Simulation summary

| crystal | space group | method | result |
|---|---|---|---|
| PaRa2SbO6 | R-3, No. 148 | r2SCAN | mass density 8.52 g/cm³; E_hull (compound itself excluded from the hull) 120 meV/atom; cohesive energy of the solid 5.76 eV atom⁻¹ |
| NaU2Cl6 | P-3 | r2SCAN | volume 24 Å³/atom |